Calculated properties

Within r2SCAN+rVV10, NiS2F2 in P-1 (remark: has imaginary modes; may be too low, without LO-TO splitting) is found to have a maximum phonon frequency of 682 cm⁻¹. Within r2SCAN+rVV10, BaSrAs2 in P-62m is found to have a maximum phonon frequency of 239 cm⁻¹, a DOS-weighted average phonon frequency ωav of 115 cm⁻¹, a θD (from mean phonon frequency) of 221 K, a largest gap in the phonon spectrum of 31 cm⁻¹, a phonon zero-point energy EZP of 21.4 meV per atom and a gravimetric heat capacity at constant volume (298 K) of 0.258 J/(g K). rhombohedral ScInF6 in #148 was studied in r2SCAN meta-GGA, where its maximum phonon frequency equals 644 cm⁻¹, its ωLO,max at Γ equals 644 cm⁻¹, its DOS-weighted average phonon frequency ωav equals 271 cm⁻¹, its θD (from mean phonon frequency) equals 521 K, its largest gap in the phonon spectrum equals 55 cm⁻¹ and its phonon zero-point energy EZP equals 50.5 meV per atom. Within r2SCAN meta-GGA, cubic Ba2CaSeO6 in #225 is found to have a maximum phonon frequency of 712 cm⁻¹, a DOS-weighted average phonon frequency ωav of 327 cm⁻¹, a θD (from mean phonon frequency) of 627 K, a largest gap in the phonon spectrum of 99 cm⁻¹, a phonon zero-point energy EZP of 60.8 meV per atom and a gravimetric heat capacity at constant volume (298 K) of 0.403 J/(g K). AmI2 in P21/c was studied in r2SCAN+rVV10, where its maximum phonon frequency equals 122 cm⁻¹, its ωLO,max at Γ equals 122 cm⁻¹, its DOS-weighted average phonon frequency ωav equals 70 cm⁻¹, its θD (from mean phonon frequency) equals 135 K, its largest gap in the phonon spectrum equals 0 cm⁻¹ and its phonon zero-point energy EZP equals 13.1 meV per atom. Y2TiVO6 in P21/c was studied in r2SCAN+U, where its maximum phonon frequency equals 660 cm⁻¹, its DOS-weighted average phonon frequency ωav equals 345 cm⁻¹, its θD (from mean phonon frequency) equals 663 K, its largest gap in the phonon spectrum equals 21 cm⁻¹, its phonon zero-point energy EZP equals 64.3 meV per atom and its gravimetric heat capacity at constant volume (298 K) equals 0.522 J/(g K). Within r2SCAN meta-GGA, Sc5SiS4 in I4/m is found to have a maximum phonon frequency of 390 cm⁻¹, a DOS-weighted average phonon frequency ωav of 231 cm⁻¹, a θD (from mean phonon frequency) of 443 K, a largest gap in the phonon spectrum of 41 cm⁻¹, a phonon zero-point energy EZP of 42.9 meV per atom and a gravimetric heat capacity at constant volume (298 K) of 0.585 J/(g K). Within r2SCAN meta-GGA, CaAu2 in Imma is found to have a maximum phonon frequency of 209 cm⁻¹, a DOS-weighted average phonon frequency ωav of 99 cm⁻¹, a θD (from mean phonon frequency) of 191 K, a largest gap in the phonon spectrum of 0 cm⁻¹, a phonon zero-point energy EZP of 18.5 meV per atom and a gravimetric heat capacity at constant volume (298 K) of 0.168 J/(g K). Within r2SCAN+rVV10, CuMoTeO6 in P21212 is found to have a maximum phonon frequency of 981 cm⁻¹, an ωLO,max at Γ of 979 cm⁻¹, a DOS-weighted average phonon frequency ωav of 361 cm⁻¹, a θD (from mean phonon frequency) of 693 K, a largest gap in the phonon spectrum of 124 cm⁻¹ and a phonon zero-point energy EZP of 67.2 meV per atom. Within r2SCAN meta-GGA, Tl2Ni3Se4 in Fmmm (remark: may be too low, without LO-TO splitting) is found to have a maximum phonon frequency of 300 cm⁻¹. Within r2SCAN+rVV10, CuC2O2N2H10Cl2 in P-1 is found to have a maximum phonon frequency of 3400 cm⁻¹, an ωLO,max at Γ of 3400 cm⁻¹, a DOS-weighted average phonon frequency ωav of 1131 cm⁻¹, a θD (from mean phonon frequency) of 2171 K, a largest gap in the phonon spectrum of 1391 cm⁻¹ and a phonon zero-point energy EZP of 210.4 meV per atom. Within r2SCAN+U, rhombohedral Bi2MnSnO6 in #146 is found to have a maximum phonon frequency of 619 cm⁻¹, a DOS-weighted average phonon frequency ωav of 286 cm⁻¹, a θD (from mean phonon frequency) of 548 K, a largest gap in the phonon spectrum of 42 cm⁻¹, a phonon zero-point energy EZP of 53.1 meV per atom and a gravimetric heat capacity at constant volume (298 K) of 0.301 J/(g K). Within r2SCAN meta-GGA, monoclinic Cu3V4S8 in #8 (remark: has imaginary modes; may be too low, without LO-TO splitting) is found to have a maximum phonon frequency of 409 cm⁻¹. Within r2SCAN meta-GGA, monoclinic Cu2CdSiTeS3 in #8 is found to have a maximum phonon frequency of 505 cm⁻¹, an ωLO,max at Γ of 505 cm⁻¹, a DOS-weighted average phonon frequency ωav of 199 cm⁻¹, a θD (from mean phonon frequency) of 382 K, a largest gap in the phonon spectrum of 89 cm⁻¹ and a phonon zero-point energy EZP of 37.0 meV per atom. Within r2SCAN+rVV10, tetragonal Ba4Bi2O in #107 is found to have a maximum phonon frequency of 335 cm⁻¹, an ωLO,max at Γ of 244 cm⁻¹, a DOS-weighted average phonon frequency ωav of 97 cm⁻¹, a θD (from mean phonon frequency) of 187 K, a largest gap in the phonon spectrum of 36 cm⁻¹ and a phonon zero-point energy EZP of 18.1 meV per atom. Within r2SCAN+U, orthorhombic MgFeGeO4 in #74 is found to have a maximum phonon frequency of 782 cm⁻¹, an ωLO,max at Γ of 771 cm⁻¹, a DOS-weighted average phonon frequency ωav of 389 cm⁻¹, a θD (from mean phonon frequency) of 745 K, a largest gap in the phonon spectrum of 116 cm⁻¹ and a phonon zero-point energy EZP of 72.3 meV per atom.